Calculated properties

compound & space group & case & theory & result \\
\hline
Cd₂BeMgTe₄ & #8 & - & PET-OMat-S (machine-learned potential) & lowest zone-centre optic mode frequency (negative when imaginary) 30.87 cm-1 \\
RhTi₂ & #63 & neutral Rh vacancy defect (Vac_Rh), 36-atom simulation cell, Ti-rich chemical potentials & DFT-r2SCAN & defect formation energy 0.9 eV \\